{"formula": "am-In2O3", "case": "In atom (neighbours O at 2.05, 2.11, 2.16 and 2.19 Å; H at 1.88 Å; nearest metal In at 3.25 Å; 1.88 Å from the defect) at interstitial H (charge -1; as H on metal; nearest metals In at 1.9 Å, In at 2.7 Å, In at 2.9 Å, In at 3.1 Å and In at 3.2 Å)", "xc": "r2SCAN", "remark": "such values missed their lab check, which had only other elements; a learned potential made the glass; usually not the lowest form at this charge", "¹¹⁵In NQCC (C_Q) [MHz]": 188, "electric-field-gradient (EFG) asymmetry η": 0.70}
{"formula": "amorphous In-Zn oxide (In:Zn = 1:2)", "case": "In atom (bonded to 6 O; 3.61 Å from the defect) at an O vacancy (charge +2; the missing O was bonded to 1 In and 3 Zn; nearest metals Zn at 1.6 Å, Zn at 2.2 Å, Zn at 2.2 Å, In at 3.2 Å and In at 3.3 Å)", "xc": "r2SCAN", "remark": "such values missed their lab check, which had only other elements; a learned potential made the glass; includes a lasting rearrangement of the glass", "¹¹⁵In NQCC (C_Q) [MHz]": -119, "electric-field-gradient (EFG) asymmetry η": 0.82}
{"formula": "amorphous oxide of In and Zn in the atomic ratio 2:1", "case": "In atom (with a share of the trapped electrons; neighbours O at 2.10, 2.10 and 2.14 Å; nearest metal In at 2.84 Å; 1.42 Å from the defect) at an O vacancy (charge 0; the missing O was bonded to 4 In; nearest metals In at 1.4 Å, In at 2.0 Å, In at 2.4 Å, In at 2.8 Å and Zn at 3.7 Å)", "xc": "r2SCAN", "remark": "such values missed their lab check, which had only other elements; a learned potential made the glass", "¹¹⁵In NQCC (C_Q) [MHz]": 204, "electric-field-gradient (EFG) asymmetry η": 0.40}
{"formula": "amorphous oxide of In and Zn in the atomic ratio 5:1", "case": "In atom (bonded to 5 O at 2.05 to 2.30 Å), quenched structure 6, no defects", "xc": "HSE06 on r2SCAN geometries", "remark": "such values missed their lab check, which had only other elements; a learned potential made the glass", "¹¹⁵In NQCC (C_Q) [MHz]": -259}
{"formula": "amorphous In-Ga-Zn oxide (In:Ga:Zn = 3:1:2)", "case": "In atom (bonded to 5 O and 1 H; to 6 O without the defect; 2.23 Å from the defect) at an O vacancy holding one H (charge -1; as H on metal; the missing O was bonded to 3 In and 1 Ga; nearest metals In at 2.0 Å, Ga at 2.1 Å, In at 2.2 Å, In at 2.2 Å and Zn at 3.3 Å)", "xc": "r2SCAN", "remark": "such values missed their lab check, which had only other elements; a learned potential made the glass; it may ionize in a larger cell; metals trap two of the electrons, and in HSE06 such forms are almost never as stable as charge +1", "¹¹⁵In NQCC (C_Q) [MHz]": 201, "electric-field-gradient (EFG) asymmetry η": 0.89}
{"formula": "amorphous oxide of In and Zn in the atomic ratio 1:5", "case": "In atom (bonded to 5 O and 1 H; to 6 O without the defect; 2.00 Å from the defect) at an O vacancy holding one H (charge +1; as H on metal; the missing O was bonded to 2 In and 1 Zn; nearest metals Zn at 2.0 Å, In at 2.1 Å, In at 2.5 Å, Zn at 2.8 Å and Zn at 3.2 Å)", "xc": "r2SCAN", "remark": "such values missed their lab check, which had only other elements; a learned potential made the glass", "¹¹⁵In NQCC (C_Q) [MHz]": -154, "electric-field-gradient (EFG) asymmetry η": 0.38}
{"formula": "a-In–Ga–Zn–O with cation ratio In:Ga:Zn = 2:1:3", "case": "In atom (bonded to 5 O; 3.51 Å from the defect) at interstitial H (charge -1; as a hydroxyl; nearest metals Zn at 2.3 Å, Zn at 2.3 Å, Zn at 2.5 Å, Zn at 2.6 Å and Zn at 2.8 Å)", "xc": "HSE06 on r2SCAN geometries", "remark": "such values missed their lab check, which had only other elements; a learned potential made the glass; metals trap two of the electrons, and in HSE06 such forms are almost never as stable as charge +1; includes a lasting rearrangement of the glass", "¹¹⁵In NQCC (C_Q) [MHz]": 222}
{"formula": "amorphous oxide of In and Ga in the atomic ratio 1:2", "case": "In atom (bonded to 5 O; to 6 O without the defect; 3.34 Å from the defect) at interstitial H (charge -1; as H on metal; nearest metals Ga at 1.8 Å, In at 2.1 Å, In at 2.4 Å, In at 3.3 Å and Ga at 3.5 Å)", "xc": "r2SCAN", "remark": "such values missed their lab check, which had only other elements; a learned potential made the glass; usually not the lowest form at this charge; includes a lasting rearrangement of the glass", "¹¹⁵In NQCC (C_Q) [MHz]": 393, "electric-field-gradient (EFG) asymmetry η": 0.75}
{"formula": "amorphous oxide of In and Ga in the atomic ratio 1:1", "case": "In atom (bonded to 6 O; 3.64 Å from the defect) at an O vacancy with one H 3.4 Å away (charge -1; as H on metal; the missing O was bonded to 3 In and 1 Ga; the metals nearest to the vacant site are In at 1.5 Å, In at 2.0 Å, Ga at 2.2 Å, In at 3.3 Å and Ga at 3.6 Å)", "xc": "LAK on r2SCAN geometries", "remark": "such values missed their lab check, which had only other elements; a learned potential made the glass; metals trap two of the electrons, and in HSE06 such forms are almost never as stable as charge +1", "¹¹⁵In NQCC (C_Q) [MHz]": -70}
{"formula": "a-In–Ga–Zn–O with cation ratio In:Ga:Zn = 3:1:1", "case": "In atom (bonded to 5 O and 1 H; to 6 O without the defect; 1.99 Å from the defect) at an O vacancy holding two H (charge 0; as two H on metals; the missing O was bonded to 4 In; nearest metals In at 2.1 Å, In at 2.2 Å, In at 2.4 Å, In at 2.6 Å and In at 3.8 Å)", "xc": "r2SCAN", "remark": "such values missed their lab check, which had only other elements; a learned potential made the glass; the structure isn't a minimum in HSE06", "¹¹⁵In NQCC (C_Q) [MHz]": 139, "electric-field-gradient (EFG) asymmetry η": 0.31}
{"formula": "amorphous oxide of In and Ga in the atomic ratio 2:1", "case": "In atom (bonded to 6 O; 3.51 Å from the defect) at an O vacancy holding one H (charge -1; as H on metal; the missing O was bonded to 2 In and 1 Ga; nearest metals Ga at 1.9 Å, In at 2.1 Å, In at 2.3 Å, In at 3.2 Å and Ga at 3.3 Å)", "xc": "HSE06 on r2SCAN geometries", "remark": "such values missed their lab check, which had only other elements; a learned potential made the glass; metals trap two of the electrons, and in HSE06 such forms are almost never as stable as charge +1", "¹¹⁵In NQCC (C_Q) [MHz]": 272}
{"formula": "InGaZnO4 quenched into the amorphous state at 3 K ps⁻¹", "case": "In atom (bonded to 5 O; 2.65 Å from the defect) at an O vacancy holding two H (charge +2; as one H on metal and a hydroxyl; the missing O was bonded to 2 In and 2 Zn; nearest metals In at 2.1 Å, In at 2.1 Å, Zn at 2.2 Å, Zn at 2.5 Å and Ga at 3.4 Å)", "xc": "LAK on r2SCAN geometries", "remark": "such values missed their lab check, which had only other elements; a learned potential made the glass", "¹¹⁵In NQCC (C_Q) [MHz]": -271}
{"formula": "a-In–Ga–Zn–O with cation ratio In:Ga:Zn = 3:2:1", "case": "In atom (bonded to 5 O; 3.00 Å from the defect) at interstitial H (charge -1; as H on metal; nearest metals Ga at 1.6 Å, Ga at 2.9 Å, In at 3.0 Å, Zn at 3.5 Å and Ga at 3.5 Å)", "xc": "LAK on r2SCAN geometries", "remark": "such values missed their lab check, which had only other elements; a learned potential made the glass; usually not the lowest form at this charge; the sign means little, as η is near 1", "¹¹⁵In NQCC (C_Q) [MHz]": -208}
{"formula": "amorphous In-Zn oxide (In:Zn = 1:3)", "case": "In atom (bonded to 5 O at 2.09 to 2.24 Å), defect-free, quenched sample 7", "xc": "HSE06 on r2SCAN geometries", "remark": "such values missed their lab check, which had only other elements; a learned potential made the glass", "¹¹⁵In NQCC (C_Q) [MHz]": 371}
{"formula": "a-In–Ga–Zn–O with cation ratio In:Ga:Zn = 10:1:1", "case": "In atom (with a share of the trapped electrons; neighbours O at 2.07, 2.15 and 2.34 Å; H at 2.00 Å; nearest metal In at 2.92 Å; 1.66 Å from the defect) at an O vacancy with one H 2.1 Å away (charge -1; as H on metal; the missing O was bonded to 3 In and 1 Zn; the metals nearest to the vacant site are In at 1.6 Å, In at 1.8 Å, Zn at 2.4 Å, In at 2.8 Å and In at 3.5 Å)", "xc": "r2SCAN", "remark": "such values missed their lab check, which had only other elements; a learned potential made the glass; it may ionize in a larger cell; metals trap two of the electrons, and in HSE06 such forms are almost never as stable as charge +1", "¹¹⁵In NQCC (C_Q) [MHz]": -180, "electric-field-gradient (EFG) asymmetry η": 0.56}
{"formula": "a-In–Ga–Zn–O with cation ratio In:Ga:Zn = 1:4:1", "case": "In atom (bonded to 6 O; 3.50 Å from the defect) at an O vacancy (charge +2; the missing O was bonded to 1 In and 2 Ga; nearest metals Ga at 2.1 Å, In at 2.1 Å, Ga at 2.6 Å, Ga at 3.0 Å and In at 3.5 Å)", "xc": "r2SCAN", "remark": "such values missed their lab check, which had only other elements; a learned potential made the glass", "¹¹⁵In NQCC (C_Q) [MHz]": 174, "electric-field-gradient (EFG) asymmetry η": 0.38}